rev-vdW-DF2 predicts that Al diffusion along the coherent interface of Cu(111) with two sheets of h-BN (matched at 1:1 surface cells, rotated by 0°, BN strained by 0.7% and 0.7%) (remark: the same calculation in r2SCAN missed its lab check; an idealized interface) has an energy barrier for migration along [-101] of the pair formed by Al on a Cu site and a Cu vacancy of 0.62 eV, an energy barrier for migration along [1-21] of the pair formed by Al on a Cu site and a Cu vacancy of 0.62 eV, a migration energy of the Al interstitial or interstitialcy along [-101] of 0.97 eV and a migration energy of the Al interstitial or interstitialcy along [1-21] of 0.97 eV.